Calculated properties

Task: estimate the PBE0@PBE result for the (11$\bar{2}$0) rhombohedral NaHFCl surface (R3m) (6.1 Å film).
Answer: E$_{vac}$ − E$_{CBM}$ 1.40 eV

Task: estimate the PBE0@PBE result for the (001) tetragonal SnF$_{2}$ surface (10.2 Å film).
Answer: E$_{vac}$ − E$_{CBM}$ 1.97 eV

Q: What does HSE06@PBE give for the (11$\bar{2}$0) hexagonal SrFCl surface (P6$_{3}$/mmc) (6.2 Å film)?
A: The E$_{vac}$ − E$_{CBM}$ is 1.18 eV.

Q: What does GGA-PBEsol give for the (11-20) surface of InGaN2 (P3m1) (10.0 Å film)?
A: The E$_{vac}$ − E$_{CBM}$ is 4.57 eV.

Task: estimate the GGA-PBE result for the (100) tetragonal ordered Hf$_{0.5}$Zr$_{0.5}$O$_{2}$ surface (I$\bar{4}$m2) (8.0 Å film).
Answer: E$_{vac}$ − E$_{CBM}$ 2.73 eV

Task: estimate the rSCAN result for the (001) surface of LiH (Fm-3m) (10.1 Å film).
Answer: E$_{vac}$ − E$_{CBM}$ 1.62 eV

Task: estimate the GGA-PBEsol result for the (010) surface of GeSn2N4 (P21/m) (8.3 Å film).
Answer: E$_{vac}$ − E$_{CBM}$ 5.59 eV

Q: What does HSE06@PBE give for the (100) surface of AlPO4 (I-4) (7.6 Å film)?
A: The E$_{vac}$ − E$_{CBM}$ is 4.19 eV.

Task: estimate the PW91 result for the (010) surface of SiO2 (Pna21) (7.1 Å film).
Answer: E$_{vac}$ − E$_{CBM}$ 4.53 eV
In the lab, SiO2 (phase not stated) shows an electron affinity of 0.9 eV.

Task: estimate the HSE result for the (11$\bar{2}$0) rhombohedral BAlP$_{2}$ surface (R3m) (7.0 Å film).
Answer: E$_{vac}$ − E$_{CBM}$ 4.34 eV

Task: estimate the DFT-LDA result for a nanosheet of orpiment (As$_{2}$S$_{3}$) (1 layer).
Answer: E$_{vac}$ − E$_{CBM}$ 3.94 eV

Q: What does r²SCAN give for the (010) monoclinic Pb$_{3}$Se$_{2}$Te surface (P2$_{1}$/m) (4.4 Å film)?
A: The E$_{vac}$ − E$_{CBM}$ is 3.28 eV.

Q: What does DFT-LDA give for a nanosheet of monoclinic ZrPt$_{2}$Se$_{3}$Te$_{3}$ (Cm) (1 layer) (remark: doubtful)?
A: The E$_{vac}$ − E$_{CBM}$ is 4.54 eV.

Q: What does HSE06@PBE give for the (11$\bar{2}$0) trigonal ordered CdSe$_{0.5}$Te$_{0.5}$ surface (P3m1) (9.1 Å film)?
A: The E$_{vac}$ − E$_{CBM}$ is 3.96 eV.

Q: What does GGA-PBE give for the (11$\bar{2}$0) trigonal LiNbO$_{3}$ surface (5.2 Å film)?
A: The E$_{vac}$ − E$_{CBM}$ is 2.77 eV.
As measured, LiNbO3 (R3c) has an electron affinity of 1.5 eV.

Task: estimate the GGA-PBEsol result for the (100) orthorhombic TiCrO$_{4}$ surface (Pmn2$_{1}$) (8.7 Å film).
Answer: E$_{vac}$ − E$_{CBM}$ 5.30 eV

Task: estimate the GGA-PBE result for the (001) surface of HfOS (P213) (8.4 Å film).
Answer: E$_{vac}$ − E$_{CBM}$ 2.89 eV

Task: estimate the rev-vdW-DF2 result for a sheet of Ge2SSe (P21/m) (2 layers).
Answer: E$_{vac}$ − E$_{CBM}$ 3.67 eV

Task: estimate the SCAN result for the (10$\bar{1}$0) wurtzite MgTe surface (4.0 Å film).
Answer: E$_{vac}$ − E$_{CBM}$ 2.62 eV

Task: estimate the GGA-PBE result for the (100) orthorhombic AlGa$_{2}$P$_{3}$ surface (Cmc2$_{1}$) (11.6 Å film).
Answer: E$_{vac}$ − E$_{CBM}$ 3.84 eV

Q: What does GGA-PBE give for the (010) surface of CuGaSeTe (Cc) (4.2 Å film)?
A: The E$_{vac}$ − E$_{CBM}$ is 3.77 eV.

Task: estimate the GGA-PBE result for the (11$\bar{2}$0) trigonal ordered Sn$_{1.5}$Ge$_{0.5}$C surface (P3m1) (7.6 Å film).
Answer: E$_{vac}$ − E$_{CBM}$ 4.09 eV

Task: estimate the rev-vdW-DF2 result for the (100) t-HfO$_{2}$ surface (5.3 Å film).
Answer: E$_{vac}$ − E$_{CBM}$ 2.51 eV
Experiment gives HfO2 (phase not stated) an electron affinity of 2.5 eV.

Q: What does GGA-PBEsol give for the (010) surface of Ta2O5 (Cmmm) (19.5 Å film)?
A: The E$_{vac}$ − E$_{CBM}$ is 4.79 eV.
As measured, Ta2O5 (phase not stated) has an electron affinity of 3.3 eV.